DFT results

trigonal SrNiTeO6 (space group P312) | r2SCAN | lattice constant a 5.014 Å | lattice constant c 5.462 Å | density 5.164 g/cm³ | mean distance to the nearest neighbour 1.954 Å